DFT results

One H2O molecule in densified non-crystalline SiO₂ (at one cell's bottleneck, in a ring of 7 Si and 7 O atoms, centred 2.16 Å from the nearest atom of the undisturbed glass, closest contact H to O 1.87 Å) was studied in transition-state theory on r2SCAN+rVV10 (remark: not checked against measurements; the glass is a bond-switching model; may hold only below about 10^5 Pa; a lower path may be missing; uncertain by an order of magnitude or more; a real film may be far more permeable), where its log_10 of the 25 °C dilute-gas permeability through that cell, expressed in mol s⁻¹ m⁻¹ Pa⁻¹ equals -28.1.